DFT results

r2SCAN meta-GGA predicts that the (100) surface of LaTiGe (lanthanum titanium germanide) [P4/nmm, #129] (8.2 Å film) (remark: doubtful) has an E_vac − E_F of 2.92 eV.
r2SCAN meta-GGA gives Mo substituting for Hf in Sc4Hf3TaN8 [R-3m] (1 in 6) a density of states N(E) averaged over approximately E_F ± 0.4 eV of 0.259 states/eV per atom.
HISS predicts that the (110) surface of Cd3HgSe4 [Pmn21] (11.3 Å film) has a theoretical band-gap energy of 2.20 eV.
HISS gives As substituting for N (site 1 of 2) in Ta4CN3 [P-6m2] (1 in 12) a density of states N(E) averaged over approximately E_F ± 0.4 eV of 0.273 states/eV per atom.
r2SCAN meta-GGA predicts that Mo on the Ti site in Ti2Nb3Ge3 (titanium niobium germanide) [P6_3/mcm, #193] (1 in 8) has a substitution energy E_sub of 0.72 eV.
DFT (PBEsol) predicts that Ta substituting for Ca (11-fold site) in Ca2CuGe2 [C2/m] (1 in 12) has a density of states N(E) averaged over approximately E_F ± 0.4 eV of 0.341 states/eV per atom.
r2SCAN+rVV10+SOC predicts that Cd substituting for Si in Si [Ia-3] (1 in 64) (remark: doubtful: it includes the strain energy of another functional's geometry) has a substitution energy E_sub of 1.37 eV.
HSE06 hybrid DFT predicts that the Mg2 O8 P2 Sr1(10-11) surface [P-3, #147] (11.8 Å film) has an electron affinity χ of 1.57 eV.
HISS predicts that scheelite-type yttrium orthovanadate has a theoretical largest energy gap near the Fermi level of 5.381 eV and a theoretical energy separation between the highest filled and lowest empty states of 5.381 eV. Experiment gives YVO4 (I41/amd) a band gap of 3.8 eV.
HSE06 hybrid DFT predicts that Ag substituting for Cd in MgCdHg2Se4 [I-42m] (1 in 4) has a theoretical largest energy gap near the Fermi level of 0.989 eV and a theoretical energy separation between the highest filled and lowest empty states of 0.000 eV.
LAK predicts that the (100) surface of AuSnAs (gold tin arsenide) [C2, #5] (13.3 Å film) has an E_vac − E_F of 4.90 eV.
r2SCAN meta-GGA gives a neutral Cu-on-Pt antisite (site 3 of 4) in intermetallic Pt9CuSn2 [P4/mmm, #123] (24-atom cell, from the pure elements) a defect formation enthalpy ΔH_f of 0.05 eV.